Calculated properties

P₂S₄Sc₅ (No. 12), spin-orbit: if heavy by r2SCAN meta-GGA -> electrical resistivity due to phonon scattering at 300 K in the direction of highest conductivity (r²SCAN plus any spin-orbit coupling correction) 24.95 μΩ-cm, ρ_max/ρ_min over directions (r2SCAN, SOC-corrected where applicable) 1.15, phonon-limited resistivity at 77 K from the Ziman formula (r2SCAN, including any spin-orbit correction) 2.23 μΩ-cm, temperature coefficient of the phonon-limited resistivity at 300 K (r2SCAN, with any spin-orbit correction) 0.407 % per K, Drude relaxation time at 300 K (r2SCAN, with any spin-orbit correction) 20.3 fs, unscreened free-carrier plasma energy (r2SCAN meta-GGA, any SOC correction included) 3.02 eV
Ag₂MgSr (No. 33), spin-orbit: if heavy by r2SCAN meta-GGA -> electrical resistivity due to phonon scattering at 300 K in the direction of highest conductivity (r²SCAN plus any spin-orbit coupling correction) 17.92 μΩ-cm, ρ_max/ρ_min over directions (r2SCAN, SOC-corrected where applicable) 1.53, electron-phonon resistivity at 77 K in the Ziman approximation 4.46 μΩ-cm, temperature coefficient of the phonon-limited resistivity at 300 K (r2SCAN, with any spin-orbit correction) 0.348 % per K, Drude relaxation time at 300 K (r2SCAN, with any spin-orbit correction) 13.2 fs, unscreened free-carrier plasma energy (r2SCAN meta-GGA, any SOC correction included) 4.09 eV
Cu₂KP₂Y (No. 164) by r2SCAN meta-GGA -> electrical resistivity due to phonon scattering at 300 K in the direction of highest conductivity (r²SCAN plus any spin-orbit coupling correction) 43.79 μΩ-cm
C₂LaNi (No. 38) by r2SCAN meta-GGA -> electrical resistivity due to phonon scattering at 300 K in the direction of highest conductivity (r²SCAN plus any spin-orbit coupling correction) 59.50 μΩ-cm
C15 LaRh₂ (No. 227) by r2SCAN meta-GGA -> electrical resistivity due to phonon scattering at 300 K in the direction of highest conductivity (r²SCAN plus any spin-orbit coupling correction) 27.37 μΩ-cm
Tm3InO (Pm-3m) by r2SCAN meta-GGA -> electrical resistivity due to phonon scattering at 300 K in the direction of highest conductivity (r²SCAN plus any spin-orbit coupling correction) 31.65 μΩ-cm
PdYZn (No. 189) by r2SCAN meta-GGA -> electrical resistivity due to phonon scattering at 300 K in the direction of highest conductivity (r²SCAN plus any spin-orbit coupling correction) 37.74 μΩ-cm
ScNi4P2 (P42/mnm) by r2SCAN meta-GGA -> electrical resistivity due to phonon scattering at 300 K in the direction of highest conductivity (r²SCAN plus any spin-orbit coupling correction) 32.82 μΩ-cm